Computed values

- low-density a-InGaZnO4 (ρ = 4.75 g/cm³), In atom (neighbours O at 2.10, 2.14, 2.27 and 2.44 Å; H at 1.78 Å; nearest metal Ga at 3.27 Å; 1.78 Å from the defect) at an O vacancy holding one H (charge -1; as H on metal; the missing O was bonded to 3 In; nearest metals In at 2.0 Å, In at 2.6 Å, In at 2.9 Å, Zn at 3.1 Å and In at 3.6 Å): HSE06 ΔSCF on r2SCAN geometries (remark: not checked against measurements; a learned potential made the glass; metals trap two of the electrons, and in HSE06 such forms are almost never as stable as charge +1; without the cell's charged background, about 0.2 eV higher per unit of positive charge) core-level In 3d binding-energy shift (relative to its element's mean in the defect-free film) 0.34 eV